First-principles data

Calculations on trimethylgallium adsorbed on a full inhibitor layer of butanethiol (bound by BuSH + OH* → C4H9S* + H2O; 3.3 per nm²) on amorphous HfO2 with 6.7 OH per 100 Å² of surface (1.19 nm² surface unit cell) with transition-state theory on rev-vdW-DF2//r²SCAN+rVV10 (remark: not checked against measurements; one patch of a glass that a learned potential made; with estimated vibrations) yield an Arrhenius activation energy of molecular desorption at 250 °C of 0.81 eV, a 150 °C rate constant for desorption as the intact molecule, as log10(k/s⁻¹) of 10.3 and a 250 °C rate constant for desorption as the intact molecule, as log10(k/s⁻¹) of 12.1. Calculations on trimethylaluminium adsorbed on a full inhibitor layer of butanethiol (bound by BuSH → C4H9S* + ½ H2; 6.1 per nm²) on bare W(110) (1.48 nm² cell) with r²SCAN+rVV10 yield a minimum interatomic distance between Al of the adsorbed molecule and H of the inhibitor layer of 3.19 angstrom, a height of the precursor's Al relative to the undisturbed layer's topmost non-H atom of 3.0 angstrom and a Bader net charge of the adsorbate of 0.00 e. With optB88-vdW//r²SCAN+rVV10, we obtain for the reaction HfCl4 → HfCl3* + Cl* at a full inhibitor layer of (dimethylamino)trimethylsilane (bound by SiMe3(NMe2) → SiC5H14N* + ½ H2; 2.2 per nm²) on clean (10-10) surface of ruthenium (0.92 nm² surface unit cell) (remark: not checked against measurements; its electronic state is in doubt; r2SCAN+rVV10's magnetism here may be an artefact) a ΔE_rxn (separated reactants → adsorbed products) of -1.87 eV. Calculations on the reaction Ru(EtCp)(NC4H4) → C11H12NRu* + H* (by C-H scission, on the surface's metal atoms; Ru(EtCp)(NC4H4) = (ethylcyclopentadienyl)(pyrrolyl)ruthenium) at a full inhibitor layer of aniline (bound by aniline → C6H6N* + ½ H2; 4.5 per nm²) on TiN (100), bare (1.78 nm² surface unit cell) with r²SCAN+rVV10 (remark: not checked against measurements; from a constrained structure, not a true saddle; the inhibitors move aside, over an unknown barrier) yield an energy of the transition state with respect to the separated reactants of 4.15 eV and a ΔETS = ETS(with inhibitor) − ETS(without inhibitor), best site on each surface of 4.67 eV. Calculations on the reaction Ru(tmm)(CO)3 → Ru(tmm)(CO)2* + CO* (Ru(tmm)(CO)3 = tricarbonyl(trimethylenemethane)ruthenium) at a full inhibitor layer of butanoic acid (bound by nPrCOOH → C4H7O2* + ½ H2; 6.1 per nm²), less one molecule per cell, on clean (111) surface of copper (1.48 nm² surface unit cell) with optB88-vdW//r²SCAN+rVV10 (remark: not checked against measurements; the inhibitors move aside, over an unknown barrier) yield a ΔE_rxn (separated reactants → adsorbed products) of 1.94 eV. With transition-state theory on ωB97M-V//r²SCAN+rVV10, we obtain for the reaction O-H* + AlHMe2 → O-AlHMe* + CH4 (AlHMe2 = hydridodimethylaluminium) at a full inhibitor layer of (dimethylamino)trimethylsilane (bound by SiMe3(NMe2) + H* → SiC3H9* + C2H7N; 0.7 per nm²) on methylated amorphous SiO2 (a model of SiOCH), with 2.8 Si-CH3 and 1.4 OH per nm² (1.45 nm² cell, gas at 10 Pa) (remark: not checked against measurements; one patch of a glass that a learned potential made; the slab may have a lower form; with estimated vibrations) a log10 of the net rate per site in s⁻¹ at 150 °C, for this reaction in the absence of competing ones of -9.5, a log10 of the net rate per site in s⁻¹ at 250 °C, for this reaction in the absence of competing ones of -8.0 and a log10 of the net rate per site in s⁻¹ at 350 °C, for this reaction in the absence of competing ones of -6.9. With r²SCAN+rVV10, we obtain for the reaction N-H* + Hf(NMe2)4 → N-Hf(NMe2)3* + HNMe2 (Hf(NMe2)4 = tetrakis(dimethylamido)hafnium) on β-Si3N4(0001) surface terminated with 6.0 Si-H and 6.0 NH groups per nm² (1.50 nm² surface unit cell) (remark: this method missed its lab check on barriers) a barrier height measured from the adsorbed state of 0.97 eV and an energy of the transition state with respect to the separated reactants of 0.14 eV. Calculations on the reaction AlCl3 → AlCl3* (between the inhibitors) at a full inhibitor layer of butanethiol (bound by BuSH → C4H9S* + ½ H2; 5.9 per nm²), less one molecule per cell, on clean (110) surface of molybdenum (supercell area 1.54 nm², p_gas = 10 Pa) with transition-state theory on r²SCAN+rVV10 (remark: not checked against measurements; from a constrained structure, not a true saddle; the top may be a constrained point on the way into the layer; with estimated vibrations) yield an Ea(from adsorbed state, 250 °C) in the Arrhenius rate law of 0.48 eV, a log10 of the pre-exponential factor for the reaction from the adsorbed state in s⁻¹ at 250 °C of 12.9, a log10 of the rate constant from the adsorbed state in s⁻¹ at 250 °C of 8.3, a log kb (base 10, backward reaction, s⁻¹) at 250 °C of -7.2 and a log10 of the reactive uptake coefficient at 250 °C of -4.7.